DFT results

According to DFT-r2SCAN, SrBiO2Cl (space group Cmcm) (temp. 300 K) has a lattice thermal conductivity κ_L of an individual 100 nm crystallite along the a axis of 2.7 W/mK, a κ_L ∥ b (within one 100 nm grain) of 0.76 W/mK and a lattice thermal conductivity along the c axis within a single 100 nm grain of 4.4 W/mK. According to r2SCAN+U, ZrMoO4 (space group C2/m) (temp. 600 K) has a lattice thermal conductivity κ_L of an individual 100 nm crystallite along the a axis of 5.5 W/mK, a κ_L ∥ b (within one 100 nm grain) of 5.7 W/mK and a lattice thermal conductivity along the c axis within a single 100 nm grain of 9.9 W/mK.